First-principles data

Pd-Pt-Au compound Pd4PtAu3 (space group I4/mmm) by r2SCAN -> magnetic moment 0.15 μB per atom
Ce-Cd compound CeCd2 (space group P6/mmm) by r2SCAN -> magnetic moment 0.48 μB per atom
Cu3Ru4O12 (copper ruthenium oxide) (space group Im-3) by r2SCAN -> magnetic moment 0.37 μB per atom
Ba2AcPuO6 (barium actinium plutonium oxide) (space group P2_1/c) by r2SCAN -> magnetic moment 0.00 μB per atom